Simulation summary

Bi2STeSe [P2/m]
functional: rVV10
remark: doubtful: the gap is so narrow that the bands may be crossed or inverted
calculated direct gap Eg,dir: 0.074 eV

CaCuTeF [P4/nmm], -1.5% biaxial strain in the (001) plane
functional: HSE06
calculated direct gap Eg,dir: 2.735 eV
strain-induced change in total energy: 2.742 meV atom⁻¹
average in-plane stress (tensile positive): -1.562 GPa

AuPb [P21/m]
functional: r2SCAN
electronic DOS in a window of about ±0.2 eV centered on the Fermi energy: 0.414 states/eV per atom

AuAgCu2 [P4/mmm]
functional: HISS
V/N: 14.8 Å^3/atom